At the r2SCAN level, Ta3Au (Pm-3n, no. 223) (fixed Hf3Au cell) shows a lowest optical-branch frequency at the BZ center (negative for an imaginary mode) of 55.63 cm-1. At the LDA level, Ga2AlN2P (P3m1, no. 156) (+1% equibiaxial strain in (11-20)) shows a density of states within about 0.2 eV of the Fermi energy of 0.086 states/eV per atom. At the rVV10 level, C2H3AgClN (P21/m, no. 11) shows a lowest optical-branch frequency at the BZ center (negative for an imaginary mode) of 23.97 cm-1. According to rev-vdW-DF2, Li3PSe3S (Cm) has a computed smallest direct gap of 1.851 eV. According to PET-OMat-S (machine-learned potential), Hg2ZnSe2Te (I-4m2) has a polycrystalline shear modulus in the Voigt-Reuss-Hill approximation of 16.03 GPa, a Young's modulus (Voigt–Reuss–Hill average) of 42.69 GPa, a stiffness matrix element C11 of 69.38 GPa, a stiffness matrix element C12 of 22.01 GPa, a stiffness matrix element C13 of 35.72 GPa and a stiffness matrix element C33 of 55.07 GPa. At the r2SCAN level, Sc2PbSnO6 (R3) shows a hole conductivity effective mass (directional harmonic mean) of 2.713 mₑ. According to HSE06+D3(BJ), AgAuS2 (C2/m, no. 12) (uniaxial strain ε = +2% along [100]) has an E_strain of 0.677 meV/atom and a uniaxial stress (tension positive) of 0.548 GPa. At the HSE06 level, PbCd3TeSSe2 (Cm) shows a computed energy gap of 1.98 eV.